Calculated properties

a-W₇₂Si₁₈N₁₀, melted and then quenched | r2SCAN on PBEsol geometries (remark: a learned potential made the glass) | rough fraction of the site-projected N(EF) on W sites: 96 % | rough fraction of the site-projected N(EF) on Si sites: 2 % | rough fraction of the site-projected N(EF) on N sites: 2 %
Ni₂Si (Pnma), random vacancies on the Si sublattice, c = 12.0/100 per lattice site, or 36% relative to Si sites only | r2SCAN on PBEsol geometries (remark: the lattice partly rebuilt itself on relaxing; not fully relaxed) | approximate percentage of the projected density of states at EF on Si atoms: 3 % | approximate percentage of the projected density of states at EF on Ni atoms: 97 %
W (Im3̄m), randomly distributed H interstitials, concentration of 12.0 per 100 host sites | r2SCAN on PBEsol geometries | approximate percentage of the projected density of states at EF on W atoms: 100 % | approximate percentage of the projected density of states at EF on H atoms: 0.0 %
Al₃Ni (Pnma), random vacancies on the Ni sublattice, c = 6.2/100 per lattice site, or 25% relative to Ni sites only | r2SCAN on PBEsol geometries | approximate percentage of the projected density of states at EF on Al atoms: 43 % | approximate percentage of the projected density of states at EF on Ni atoms: 57 %